* Cr3Pt5 (Cmmm): DFT-r2SCAN magnetic moment per atom 0.40 Bohr magnetons per atom
* BaBiNpO2 (P1): r2SCAN+rVV10 magnetic moment per atom 0.65 Bohr magnetons per atom